crystal	symmetry	system	functional	remark	result
LiPd2Au9	P-3m1	-	LDA	-	density of states within about 0.4 eV of the Fermi level 0.337 states/eV per atom
Nb2TiSnS8	P-1	-	HSE06+D3(BJ)	-	density of states within about 0.4 eV of the Fermi level 0.342 states/eV per atom
Mo6BGe2	P-31m	-	LAK	-	density of states within about 0.4 eV of the Fermi level 0.617 states/eV per atom
Co4NiPtGa6	I4/mmm	-	HSE06	-	density of states within about 0.4 eV of the Fermi level 0.206 states/eV per atom
WTiMo2Te8	Pmm2	at 1.5 GPa	HSE03+SOC	-	density of states within about 0.4 eV of the Fermi level 0.329 states/eV per atom
Zr2Ge	I4/mcm	-	PBEsol	-	density of states within about 0.4 eV of the Fermi level 0.564 states/eV per atom; highest zone-centre vibration of the computed cell 265.7 cm⁻¹
Ti3VW2Rh3Ga3	Imm2	-	HISS	not the ground state	density of states within about 0.4 eV of the Fermi level 0.214 states/eV per atom; spin polarisation near the Fermi level -67.12 %; largest spin moment on one atom 2.800 μB; energy of mixing from TiVRhGa and TiWRhGa in the F-43m structure -79.74 meV/atom
Pb2SiGe2C	P3m1	-	r2SCAN+rVV10	-	density of states within about 0.4 eV of the Fermi level 0.163 states/eV per atom
ordered Sr0.5Ca0.5Ag2	Cm	-	OFR2	-	density of states within about 0.4 eV of the Fermi level 0.386 states/eV per atom
Sn3SiCGe3	Amm2	-	HSE06	-	density of states within about 0.4 eV of the Fermi level 0.148 states/eV per atom
Nb6As5P	P-62m	keeping the Mo6As5P lattice	SCAN	-	density of states within about 0.4 eV of the Fermi level 0.261 states/eV per atom
Ti3NbPd8	Immm	-	r2SCAN	-	density of states within about 0.4 eV of the Fermi level 0.518 states/eV per atom; highest zone-centre vibration of the computed cell 243.9 cm⁻¹
B6Si	R-3m	-	rSCAN	-	density of states within about 0.4 eV of the Fermi level 0.098 states/eV per atom
FrPdH2	Cmcm	-	r2SCAN-L	-	density of states within about 0.4 eV of the Fermi level 0.122 states/eV per atom
TaNb2	P4/mmm	-	PBEsol	-	density of states within about 0.4 eV of the Fermi level 1.371 states/eV per atom; highest zone-centre vibration of the computed cell 211.0 cm⁻¹
ScZn2	Imma	on the lattice of TmZn2	HSE06	-	density of states within about 0.4 eV of the Fermi level 0.513 states/eV per atom